Within r²SCAN, a-In₂O₃–HfO₂ (56.2 mol% In₂O₃, 43.8 mol% HfO₂) (remark: a learned potential made the glass) is found to have a DC dielectric constant of 18.3.
a-Ga₂O₃–In₂O₃–WO₃ (42 mol% Ga₂O₃, 26.1 mol% In₂O₃, 31.9 mol% WO₃) was studied in r²SCAN (remark: a learned potential made the glass), where its DC dielectric constant equals 11.9.
a-Si₀.₈₃Al₀.₁₇O₀.₆₉N₀.₈₁ was studied in r²SCAN (remark: a learned potential made the glass), where its DC dielectric constant equals 6.98.
Within r²SCAN, a-Zr₀.₅Hf₀.₂₇Al₀.₁₈Sr₀.₀₅O₁.₀₉N₀.₅₁ (remark: a learned potential made the glass) is found to have a DC dielectric constant of 21.3.
a-Ge₂₁As₂₄Te₃₀Se₂₅ (at.%) was studied in r²SCAN (remark: a learned potential made the glass), where its DC dielectric constant equals 17.4.
a-HfO₂–SiO₂–Al₂O₃ (67.7 mol% HfO₂, 26.5 mol% SiO₂, 5.8 mol% Al₂O₃) was studied in r²SCAN (remark: a learned potential made the glass), where its DC dielectric constant equals 13.1.
a-SiO₂–CaO (58 mol% SiO₂, 42 mol% CaO) was studied in r²SCAN (remark: a learned potential made the glass), where its DC dielectric constant equals 7.75.
amorphous Si62Mg17Ba11Al10 oxynitride with 20% N was studied in r²SCAN (remark: a learned potential made the glass), where its DC dielectric constant equals 8.02.
Within r²SCAN, a-Ge₄₄Sb₂₅Se₃₁ (at.%) (remark: a learned potential made the glass) is found to have a DC dielectric constant of 24.4.
a-SnO₂-ZnO-In₂O₃ (molar ratio 76.3:16.1:7.5) was studied in r²SCAN (remark: a learned potential made the glass), where its DC dielectric constant equals 14.0.
amorphous Hf74Ta14Mg12 oxide was studied in r²SCAN (remark: a learned potential made the glass), where its DC dielectric constant equals 18.4.
a-Ga₂O₃–ZnO–GeO₂ (23.5 mol% Ga₂O₃, 42 mol% ZnO, 34.6 mol% GeO₂) was studied in r²SCAN (remark: a learned potential made the glass), where its DC dielectric constant equals 10.7.
Within r²SCAN, amorphous Ta31Y30Hf20Si19 oxide (remark: a learned potential made the glass) is found to have a DC dielectric constant of 14.3.
Within r²SCAN, a-Sb₅Se₉₅ (at.%) (remark: a learned potential made the glass) is found to have a DC dielectric constant of 9.17.
amorphous Ta56Ti37Sc7 oxide was studied in r²SCAN (remark: a learned potential made the glass), where its DC dielectric constant equals 20.7.
a-SiO₂–P₂O₅–Al₂O₃ (83 mol% SiO₂, 8.8 mol% P₂O₅, 8.2 mol% Al₂O₃) was studied in r²SCAN (remark: a learned potential made the glass), where its DC dielectric constant equals 4.32.